Calculated properties

| crystal | symmetry | system | functional | remark | result |
|---|---|---|---|---|---|
| pristine anatase TiO2(101) | - | ordered monolayer of the thiol C6H5F9S (R-SH → RS* + H*, R = 1H,1H,2H,2H-perfluorohexyl, H* on a surface anion), packing density 2.07 molecules/nm², 2 per supercell | rev-vdW-DF2 | protons moved, so the layer isn't quite the equation's product | count of tail torsion angles in the gauche state 0 per cell; average number of bonds to the surface 1 per molecule; mean bonding distance between sulfur in the molecule and titanium in the surface 2.71 Å |
| dried amorphous SiO2, with strained, exposed Si and 1.4 free OH per nm² | - | surface O atom (bonded to 2 Si, and to Mg of the adsorbate; 0.5 Å below the adsorbate-free surface's top heavy atom) beside intact adsorbed MgCp2, coverage 0.69 per nm² | r2SCAN+rVV10 | one small patch, and a learned potential made the glass; the surface is metastable, as it has a lower form; partly dissociated, with a bond stretched by over 18%; at best metastable, as a reacted form is lower | shortest O-Si bond distance 1.64 Å; longest O–Si bond 1.99 Å; length of the O-Mg bond to the adsorbed species 1.97 Å |
| elementary step W(C2H5)Cl5* + H* → WCl5* + C2H6* on W(110) | - | - | RPBE//rev-vdW-DF2 | this method puts whole depositions too far uphill | surface reaction energy ΔE, each adsorbate in its own cell -2.49 eV |
| tetragonal SrTiO3 | I4/mcm | (F_O–v_Ti) defect complex, charge -3, on the O site with 2 Ti at 1.96 Å and 4 Sr at 2.67 to 2.85 Å, atom: F with 1 Ti at 2.03 Å and 4 Sr at 2.54 to 2.79 Å, part of the defect | r2SCAN ΔSCF | such values missed their lab check, which had only other elements | F 1s XPS chemical shift vs. F on the O site (q = +1) -0.90 eV; F 1s BE shift due to initial-state effects, relative to the F-on-O defect at q = +1 -0.90 eV; final-state screening term in ΔEB(F 1s) relative to F_O(q = +1) 0.00 eV |
| (2×1) Si(100) with one chlorine atom chemisorbed on each atom of the surface dimers | - | etch step (*Si)2(*SiCl)SiCl + H2O(g) → (*Si)2SiCl(OH) + *SiHCl (H2O breaking the Si-Si dimer bond), 1.18 nm² surface cell | r2SCAN+rVV10 | not checked against measurements | pre-reaction adsorption energy (negative = favorable) -0.39 eV |
| Co | P63/mmc | uniaxial strain εzz, z ⊥ (10-10), εxx = εyy = εxy = 0 | DFT (PBEsol) | past the first instability in PBEsol | total magnetization per 2-atom cell under 33% tensile strain 3.62 Bohr magnetons; total magnetization per 2-atom cell under 36% tensile strain 3.66 Bohr magnetons |
| clean iridium (111) surface | - | ordered monolayer of the phosphonic acid C6H7O3P (R-PO(OH)2 → RPO3* + H2, R = phenyl), packing density 3.93 molecules/nm², 2 per supercell | BEEF-vdW on rev-vdW-DF2 geometries | not checked against measurements; a thicker slab probably binds a little more strongly | reaction energy per molecule relative to the uncoated surface and gas-phase molecules (negative = favorable) -0.68 eV |
| HfO2 | Pca21 | F on O's site next to Sc on Hf's site, charge +1, spin 1/2, on the O site with 3 Hf at a mean 2.10 Å, about C1 symmetry, nucleus: O with 2 Hf at 2.14 to 2.24 Å and 1 Sc at 2.27 Å, with the most spin | HSE06 hybrid DFT | a lower, rearranged state exists; the electron may be partly the host's own | l = 1 component of the spin population in the atom's PAW sphere 0.652 electrons |
| HfSiO4 | I41/amd | La_Hf, charge 0, spin 1/2, about C1 symmetry, nucleus: Si with 4 O at 1.59 to 1.65 Å, 1.65 Å from the atom with the most spin | HSE06 hybrid DFT | the defect's images may have set the spin's place; the isotropic part lacks core polarization | A_iso(²⁹Si) 25.1 MHz; A_dip(²⁹Si) (A∥ = A_iso + 2A_dip) -0.93 MHz |
| monoclinic ZrO2 | P21/c | C_O, on O bonded to 3 Zr at 2.09 Å on average, magnetization 2 μB per cell at charge +2 and 1 μB per cell at charge +1, not the lowest-energy form at charge +2 | HSE06 hybrid DFT | one charge is never the lowest (negative U) | transition level ε(+/2+) measured from the VBM 2.76 eV; transition level ε(+/2+) measured down from the CBM 2.53 eV |
| MnCl2(10-14) slab | - | reaction Mn* + 2 Cl* + 2 CNCH3(g) → Mn vacancy + MnCl2(CNCH3)2(g) at a top Mn atom (originally bonded to 5 Cl), 1.58 nm² surface cell | rev-vdW-DF2//r2SCAN+rVV10 | not checked against measurements | overall reaction energy per atom removed 0.50 eV |
| aqueous oxidation of the Ge-H bond of Ge(SiH3)3-H (a SiGe cluster model) by H2O2 with NH3 | - | one-step oxidation by 1 molar preassociated etchant with 3 added explicit waters | ωB97M-V/SMD//B3LYP-D4 | this method missed its lab check; probably too high, as this functional overestimates saddles with a long O-O bond | electronic energy of the transition state relative to the separated reactants (Ge-O forms, H-O forms, Ge-H breaks, O-O breaks and H transfer) 103.1 kJ/mol |
| NiAl | Pm-3m | tantalum atoms randomly occupying aluminum lattice sites, 12% Al-site defects, equivalent to 6.1 in every 100 lattice sites, spins initialized ferromagnetically | DFT (PBEsol) | - | N(EF) 0.44 states/(eV atom) |
| O interstitial near the interface between HfO2/SiO2 and Si0.75Ge0.25(001) strained to Si | - | 0.0 Å into the Si0.75Ge0.25 from interface 1, the upper (001) face of Si0.75Ge0.25 against SiO2, bonded to 2 Si at charge 0, bonded to 2 Si at charge -2 | r2SCAN meta-GGA | one site in one model; shallow levels aren't counted; the defect moves or rebonds away from this site | charge state with the lowest formation energy at every Fermi level in the Si0.75Ge0.25 gap 0.00 e |
| theta-Al2O3 | - | (N_O–Si_Al) defect complex, charge state +1, S = 1/2, at the Al site coordinated by 4 O (mean bond length 1.77 Å) and the O site coordinated by 3 Al (mean bond length 1.79 Å), approximately C1 symmetry | r2SCAN on HSE06 geometries | - | total spin population on the Al atoms -0.01 electrons; total spin population on the N atoms 0.81 electrons; total spin population on the O atoms 0.20 electrons; total spin population on the Si atoms 0.00 electrons |
| TiC | Fm-3m | Cr_i | r2SCAN meta-GGA | not checked against measurements | solution energy of Cr relative to bulk Cr 6.71 eV |
| rutile GeO2 | - | (N_O–Si_Ge) defect complex, charge 0, spin 1/2, about C2v symmetry, nucleus: Ge with 5 O at 1.88 to 1.92 Å and 1 N at 1.93 Å, 1.93 Å from the atom with the most spin, mean of 2 alike | HSE06 hybrid DFT | the isotropic part lacks core polarization | germanium-73 hyperfine tensor eigenvalue closest to zero 19.8 MHz; principal HFCC A(⁷³Ge), intermediate in magnitude 19.9 MHz; principal component of A(⁷³Ge) with the largest absolute value 21.4 MHz |
| Si2N2O glass | - | reaction Si-N + H2S → Si-SH + H-N of one molecule with one Si-N bond, one representative bond, length 1.75 Å, reacting Si center with 1 O and 3 N neighbors, departing N with 3 Si at 87° and 134° relative to the bond | r2SCAN on r2SCAN+rVV10 geometries | not checked against measurements; a learned potential made the glass | energy of the pre-reaction complex relative to the gas-phase molecule and the bare glass 0.48 eV |
| β-Si3N4(0001) slab terminated by 6.0 NH2 and 6.0 NH per square nanometer of surface | - | intact adsorbed SiH(NMe2)3, coverage 0.67 × 10¹⁴ cm⁻² | r2SCAN on r2SCAN+rVV10 geometries | - | vacuum level with the adsorbate relative to that of the adsorbate-free surface -0.07 eV |
| reaction Rh(CH2CHCHCH2)(Cp)* → Rh(Cp)* + CH2CHCHCH2* on Rh(211) precovered with 7.3 CO per nm² | - | surface cell area 1.78 nm² | harmonic transition-state theory on RPBE//rev-vdW-DF2 | the saddle has no imaginary mode on a rigid slab; a lower path may have been missed; may be too fast, as any rise to the separated fragments isn't counted | log10 of the forward rate constant in s⁻¹ at 200 °C 9.5; log10 of the forward rate constant in s⁻¹ at 300 °C 10.0; log10 of the forward rate constant in s⁻¹ at 400 °C 10.3; base-10 logarithm of the reaction probability per incident gas molecule at 300 °C, if not blocked by the layer -8.6 |
| Mo | Im-3m | Ag-O pair (Ag on Mo's site and interstitial O), 108-site supercell | r2SCAN meta-GGA | - | distance between the silver and oxygen atoms in the most energetically favorable arrangement found 2.61 Å |
| LaAlO3 glass | - | one Ar atom, at one cell's bottleneck, in a ring of 3 Al, 2 La and 5 O atoms, centred 1.95 Å from the nearest atom of the undisturbed glass, closest contact Ar to O 2.56 Å | r2SCAN+rVV10 | not checked against measurements; a learned potential made the glass; bonds of the glass change | overall permeation barrier along the optimal minimum-energy path (MEP) through the glass, referenced to the isolated gas species 2.92 eV; activation energy for diffusion, from the most stable site to the top of the easiest path through the glass 2.08 eV; permeation-barrier zero-point correction ΔE_ZPE 0.03 eV |
| HF2⁻ attack on a Si(OSiH3)F2-OSiH3 cluster representing SiO2 with Si–O bond rupture in aqueous medium | - | 2 additional explicit water molecules, 1 M etchant, associative mechanism | LC-ωPBE-D3(BJ)/SMD//B3LYP-D4 | this method missed its lab check | relative Gibbs energy of TS4 (Si-O bond breaking, 25 °C, separated reactants set to zero) 15.9 kJ mol⁻¹; ΔGPC relative to isolated reactants (T = 25 °C) -1.3 kJ mol⁻¹ |
| 4H-SiC | P63mc | As on Si's site next to a vacancy of Si, on the quasi-cubic site of Si and the quasi-cubic site of Si, net spin 2 μB at charge -1 and 1 μB at charge -2 | HISS | the spin is unsure; such values missed their lab check | free-to-bound emission linewidth at 0 K (electron capture in charge state -1) 0.44 eV; free-to-bound emission linewidth at 0 K (hole capture in charge state -2) 0.43 eV |